Calculated properties

## SrScPt2Zn (space group I-4m2), (100) surface, 10.4 Å film
r²SCAN+SOC results
work function φ: 3.47 eV

## InPd$_2$La$_3$Mg$_3$ (space group P-62m, No. 189)
SevenNet-l3i5 (machine-learned potential) results
G$_H$: 12.78 GPa
Young's modulus (Voigt–Reuss–Hill average): 35.56 GPa
elastic stiffness coefficient c$_{11}$: 67.71 GPa
elastic stiffness coefficient c$_{12}$: 42.93 GPa
elastic stiffness coefficient c$_{13}$: 49.67 GPa
elastic stiffness coefficient c$_{33}$: 70.87 GPa

## Sc14HfTi (space group Amm2), neutral Sc vacancy (site 7 of 7), 32-atom cell
GGA-PBEsol results
N(E) within ~0.4 eV of E$_F$: 1.631 states/eV per atom

## Al$_2$CoRh (space group Fm-3m, No. 225)
r²SCAN results
formation energy from the elements: -0.82 eV/atom

## AlHf$_4$C$_2$Se (space group P-6m2, No. 187), (11-20) facet, 5.0-Å-thick slab
r²SCAN results
⟨d$_{NN}$⟩: 2.312 Å
distance between the top and bottom atomic planes of the slab: 4.281 Å
minimum interatomic distance: 2.147 Å

## Ru$_5$NbSi$_4$ (space group P4/mmm, No. 123), (110) facet, 6.2-Å-thick slab
r²SCAN results
γ$_{surf}$: 2.07 J/m^2

## CaLa2YIn8 (space group R3m)
mBEEF results
N(E) within ~0.4 eV of E$_F$: 0.567 states/eV per atom

## PdNb$_2$ (space group P4/nmm, No. 129), vanadium on the niobium site (next to 13 Nb and 1 Pd), 1 out of 16
HSE results
energy of substitution: 0.22 eV

## Co$_6$BaAs$_4$ (space group I4/mmm, No. 139), (101) facet, 11.2-Å-thick slab
GGA-PBEsol results
work function φ: 4.38 eV

## CuYSrSeTe$_2$ (space group Cmcm, No. 63)
HSE results
theoretical widest band gap in the vicinity of the Fermi level: 1.382 eV
theoretical HOMO-LUMO gap: 1.382 eV

## CdPb$_5$Se$_3$Te$_3$ (space group P1, No. 1), neutral lead vacancy (V$_{\mathrm{Pb}}$) (next to 5 Se and 1 Te), 24-atom simulation cell, with respect to the elemental phases
PET-OMat-S (machine-learned potential) results
E$_f$: 1.75 eV

## MoSSe (space group Pmmn, No. 59), isolated sheet, number of layers: 2
r²SCAN+D3(BJ) results
cleavage energy E$_{cl}$: 0.47 J/m^2

## Sn$_2$GeSi$_9$ (space group Pmm2, No. 25), neutral germanium vacancy (V$_{\mathrm{Ge}}$), 48-atom simulation cell, with respect to the elemental phases
MS-PBEl results
remark: doubtful: it includes the strain energy of another functional's geometry
E$_f$: 1.65 eV

## K2CoS2 (space group Ibam), Rb substituting for K, 1 in 12
PET-OMat-S+D3(BJ) (machine-learned potential) results
remark: not the ground state
energy of substitution: 0.11 eV

## Ga$_3$ZnSc$_3$Ge$_2$ (space group P-62m, No. 189), (10-10) facet, 17.6-Å-thick slab
r²SCAN+D3(BJ) results
work function φ: 3.43 eV

## Be$_2$RaP$_2$ (space group I4/mmm, No. 139), (100) facet, 11.3-Å-thick slab
BEEF-vdW results
remark: doubtful: it includes the strain energy of another functional's geometry
γ$_{surf}$: 0.77 J/m^2

## In$_2$CuNi$_2$ (space group P3m1, No. 156), (11-20) facet, 8.4-Å-thick slab
LDA results
work function φ: 4.64 eV

## ZnPtSr (space group P-6m2, No. 187), mercury on the zinc site (Hg$_{\mathrm{Zn}}$), 1 out of 8
optB88-vdW results
remark: doubtful: it includes the strain energy of another functional's geometry
energy of substitution: 0.19 eV

## ZnNbTi$_2$ (space group I4/mmm, No. 139)
r²SCAN+SOC results
N(E) within ~0.2 eV of E$_F$: 1.000 states/eV per atom
average v$_F$: 2.908 10⁵ m/s

## YLaAsSb (space group R3m, No. 160), neutral lanthanum-on-yttrium antisite defect (La$_{\mathrm{Y}}$), 28-atom simulation cell, with respect to the elemental phases
LDA results
remark: doubtful: it includes the strain energy of another functional's geometry
E$_f$: -0.13 eV

## akimotoite (MgSiO3) (space group R-3), H substituting for O, 1 in 42
HSE results
theoretical widest band gap in the vicinity of the Fermi level: 4.716 eV
theoretical HOMO-LUMO gap: 2.417 eV
net spin magnetisation per cell: 1 μB
maximum spin magnetic moment on a single atom: 0.108 μB
measured: undoped MgSiO3 (enstatite, Pbca): band gap = 8.8 eV (300 K, normal-incidence specular reflectance)

## nickel(II) orthosilicate spinel, selenium on the oxygen site (Se$_{\mathrm{O}}$), 1 out of 16
PBEsol+DMFT results
max. long-lived d moment (PM state): 1.903 μB
largest unscreened (instantaneous) d-shell local moment: 1.929 μB

## ordered In$_{0.5}$Ga$_{0.5}$F$_3$ (space group R-3, No. 148), (11-20) facet, 10.3-Å-thick slab
r²SCAN+D3(BJ)-ATM results
E$_{vac}$ − E$_{CBM}$: 5.89 eV

## Ga$_4$AlNP$_4$ (space group P1, No. 1)
TASK results
harmonic mean of the directional hole effective masses: 0.357 m0